amorphous In-Ga oxide (In:Ga = 3:1), O atom (bonded to 2 In and 1 Ga; 3.53 Å from the defect) at an O vacancy (charge +2; the missing O was bonded to 4 In; nearest metals In at 2.2 Å, In at 2.4 Å, In at 2.7 Å, In at 2.7 Å and In at 3.3 Å) by HSE06 on r²SCAN geometries (remark: such values missed their lab check; a learned potential made the glass; includes a lasting rearrangement of the glass) => oxygen-17 quadrupolar coupling C_Q 6.11 MHz
wurtzite ZnO(0001) capacitor with N-terminated WN(0001) electrodes under short-circuit boundary conditions, 8 cation planes thick, NiAs-type WN strained to fit the film, abrupt single-domain model, planes counted from the interface that the polarization points away from by r²SCAN+rVV10 (remark: not checked against measurements; an electrode reconstructed) => layer-resolved density of states at EF for cation layer 7 0.0086 per eV per cation, layer-resolved density of states at EF for cation layer 8 0.033 per eV per cation
clean Si(100) surface with the p(2×2) buckled-dimer reconstruction, one impact of a neutral 25 eV H atom, incident along the normal, on a line that passes 1.79 Å from Si at the top and 0.84 Å from Si 1.4 Å below the top, slab at 0 K by r²SCAN+rVV10 on r²SCAN geometries (remark: not checked against measurements; the pseudopotentials make the closest collision's repulsion too low; a longer run might end differently; one trajectory, not a mean; too near zero to tell its sign) => ΔE from the pre-impact slab and free projectile to the relaxed slab and everything that left it, at rest 0.17 eV
B diffusion along the coincidence interface of Ru(0001) with Ta-terminated WC-type TaN(0001), matched at 16:13 surface cells, rotated by 13.9°, TaN strained by 2.2% and 2.2% by RPBE (remark: the same calculation in r2SCAN missed its lab check; an idealized interface) => energy barrier for interstitial boron migration parallel to [21̄1̄0] 2.55 eV, energy barrier for interstitial boron migration parallel to [011̄0] 2.55 eV
freestanding Hf₀.₅Zr₀.₅O₂ membrane with (1̄11) faces and 6 cation layers, derived from the monoclinic P21/c polymorph, Hf and Zr in alternate planes, bare, doped with 1 Ta for Hf and 1 N for O per 44 Å² cell, dopants in the outermost cation layer by LDA on r²SCAN+rVV10 geometries (remark: not checked against measurements) => E_sol relative to monoclinic TaON (taken up) and monoclinic HfO₂ (given off) 0.098 eV per Ta, ΔE_vac(doped) − ΔE_vac(undoped) with ΔE_vac taken as dopant-side face minus far face -0.23 eV
Ru-doped Σ7 (321)[1̄11] symmetric tilt grain boundary in fcc Rh, one solute atom per 0.81 nm² by DFT (r2SCAN) (remark: this method missed its lab check) => E_seg at the most favorable segregation site, relative to a substitutional site in bulk Rh (negative if bound) -0.05 eV
TiN(100) surface without adsorbates, one impact of a neutral 5 eV H atom, incident along the normal, on a line that passes 1.08 Å from N at the top and 1.12 Å from Ti 0.2 Å below the top, slab at 0 K by r²SCAN molecular dynamics (remark: the total energy wasn't well conserved; one trajectory, not a mean; leaves out the loss to the electrons, which may be larger) => highest recoil energy among the slab's titanium atoms 0.46 eV, highest recoil energy among the slab's nitrogen atoms 0.45 eV
gas-phase dissociation BMe3(NMe3) → BMe3 + NMe3 by CCSD(T)//ωB97X-D3(BJ) (remark: not checked against measurements) => BDE at 0 K 0.77 eV
Ru in P63/mmc, C-P pair (interstitial C and P on Ru's site), 96-site supercell, 3.48 Å apart, sharing 3 host neighbours, C beside 6 Ru by RPBE on rescaled r²SCAN geometries (remark: not checked against measurements; the interaction reaches far, so further shells and periodic images may matter) => binding energy (positive for attraction) 0.080 eV
Si₂Ti in Fddd, No. 70, free-standing (001) slab, 2.98 nm thick,, with a the shortest axis and c the longest, 14 atomic layers, with 5.1 F atoms/nm² adsorbed in an ordered layer on the top face by RPBE on rescaled r²SCAN geometries (remark: not checked against measurements) => adsorption energy per F atom relative to ½ F₂ (negative = bound, no ZPE) -4.26 eV
periodic (111) heterostructure of alternating B1-phase SrO and BaO layers, 3 and 1 cation planes in turn, stress-free, space group R-3m, pseudocubic axes a ≤ b ≤ c by PBEsol on r²SCAN+rVV10 geometries (remark: not checked against measurements) => a-axis Born effective charge averaged over the O atoms -2.54 e, average Born effective charge of O along the b axis -2.54 e, average Born effective charge of O along the c axis -2.54 e
non-crystalline In-Ga oxide of metal composition In:Ga = 1:2, O atom (bonded to 2 In and 1 Ga; 2.95 Å from the defect) at interstitial H (charge +1; as a hydroxyl; nearest metals Ga at 2.3 Å, Ga at 2.4 Å, In at 2.8 Å, Ga at 3.0 Å and Ga at 3.0 Å) by HSE06 on r²SCAN geometries (remark: such values missed their lab check; a learned potential made the glass) => oxygen-17 quadrupolar coupling C_Q -4.57 MHz
non-crystalline HfO₂ carrying 6.7 fluorine atoms per nm² of surface, surface Hf atom (bonded to 3 O and 3 F, and to O of the adsorbate; 2.7 Å below the adsorbate-free surface's top heavy atom) beside intact adsorbed MoO2Cl2, coverage 0.84 per nm² by r²SCAN+rVV10 (remark: one small patch, and a learned potential made the glass; the surface is metastable, as it has a lower form; at best metastable, as a reacted form is lower) => min. Hf-O bond distance 1.96 angstrom, longest Hf–O bond 2.04 angstrom, min. Hf-F bond distance 2.18 angstrom, longest Hf–F bond 2.22 angstrom, hafnium–oxygen bond distance to the adsorbate 2.28 angstrom
Fe substituting for Ga, with H added, near the a-SiO₂/a-InGaZnO₄ interface, 2.6 Å into the amorphous InGaZnO4 from interface 1 by DFT (r2SCAN) (remark: one site in one model; not checked against measurements) => passivation reaction energy referenced to H₂ molecules, with the Fermi level at mid-gap of amorphous InGaZnO₄ (negative = exothermic) -1.59 eV
CH₂NH* → CH₂* + NH* on Al-terminated NiAl(100) by r²SCAN+rVV10//rev-vdW-DF2 (remark: not checked against measurements) => reaction energy at infinite separation of the adsorbed species -0.35 eV
ordered Hf₀.₅Zr₀.₅O₂ in Pc, No. 7, Hᵢ-Y_Zr complex, polar orthorhombic phase, Hf and Zr in alternate (001) planes, charge +1, spin 1/2, about C1 symmetry, nucleus: O with 2 Hf at 2.06 to 2.33 Å, 1 Zr at 2.20 Å and 1 O at 2.34 Å, 2.34 Å from the atom with the most spin by r²SCAN on HSE06 geometries (remark: a lower, rearranged state exists) => quadrupolar coupling constant χ of oxygen-17 -5.09 MHz, Voronoi spin population of the atom 0.338 electrons
interstitial Ir atom in porous organosilicate glass (SiCOH) with two methyls per three Si atoms, charge -1, mean over cells' lowest sites by DFT (r2SCAN) (remark: the glass is a bond-switching model) => Bader charge on the Ir atom -0.57 e, spin moment of the whole cell (N↑ − N↓) 0.0 μ_B
the reaction PF3* → PF2* + F* on Pt(111) by RPBE//rev-vdW-DF2 (remark: not checked against measurements) => reaction energy at infinite separation of the adsorbed species 1.07 eV
zinc-blende GaP in F-43m, Zn on Ga's site next to interstitial H, charge 0, atom: P with 1 H at 1.41 Å and 3 Ga at 2.36 Å, 1.4 Å from the defect by DFT (r2SCAN) => ground-state partial charge on phosphorus from Bader analysis -0.07 e, Bader charge difference Δq of P (defective minus pristine crystal) 0.73 e
α-cristobalite SiO2(101) with 4.9 single silanols per nm², band of the symmetric Si-C stretch of CH3 bonded to Si (mixed with the symmetric Si-O stretch of O bonded to two Si; one mode per cell) at the reacting site before the step O-SiMe3* + MgCp2 → O-Mg(C5H5)* + Si(C5H5)Me3 (earlier: SiMe3(NMe2) binds at O-H and loses NMe2 as HNMe2), 1.6 nm² cell by r²SCAN+rVV10 (remark: such values missed their lab check in r2SCAN+rVV10; less sure, as it couples to atoms that were held) => harm. freq. 600 1/cm, harmonic band position after H → D exchange 545 1/cm
Si-substituted Pca2₁ Hf₀.₇₅Zr₀.₂₅O₂, 3.12% of cation sites, stress-free, one quasi-random Hf23Zr8SiO64 cell, single domain, axis 1 the long one and 3 along the polarization as counted from fluorite by hybrid DFT (HSE06) (remark: not checked against measurements) => piezoelectric modulus d33 -2.3 pm/V, piezoelectric modulus d31 -6.6 pm/V, piezoelectric modulus d32 -1.2 pm/V, piezoelectric modulus d15 -8.2 pm/V, piezoelectric modulus d24 8.1 pm/V, effective piezoelectric coefficient d33,f of a clamped film along c -3.98 pm/V
N diffusion along the coincidence interface of Mo(110) with bcc Ta(110), matched at 9:8 surface cells, rotated by 19.5°, Ta strained by 1.1% and 1.1% by DFT (r2SCAN) (remark: this method missed its lab check; an idealized interface; metastable, as the host can rebuild around the defect; the defect probably lies lower away from the interface; an atom of the conductor has entered the other material) => segregation energy referenced to the solute's lowest-energy site in bulk Mo (negative values favor segregation) -2.21 eV
non-crystalline In-Zn oxide of metal composition In:Zn = 1:1, Zn atom (bonded to 4 O; 3.16 Å from the defect) at an O vacancy with one H 3.6 Å away (charge -1; as H on metal; the missing O was bonded to 1 In and 3 Zn; the metals nearest to the vacant site are In at 2.0 Å, Zn at 2.1 Å, In at 2.4 Å, In at 2.6 Å and Zn at 3.1 Å) by LAK on r²SCAN geometries (remark: such values missed their lab check; a learned potential made the glass; it may ionize in a larger cell; metals trap two of the electrons, and in HSE06 such forms are almost never as stable as charge +1) => ⁶⁷Zn NQCC (C_Q) 17.7 MHz
Ti2N in P42/mnm, interstitial I, under 1 bar each of HI and H2, if no compound forms by RPBE on rescaled r²SCAN geometries (remark: not checked against measurements; the lowest interstitial has a host atom off its site, which may take a high barrier to reach; in the undisturbed crystal it would dissolve less, bind to vacancies more strongly and perhaps move faster; the small cell strains the interstitial, raising its energy) => log10 of the iodine solubility (atoms per host atom) at 100 °C -100.4, log10 of the iodine solubility (atoms per host atom) at 400 °C -58.0, log10 of the iodine solubility (atoms per host atom) at 800 °C -38.3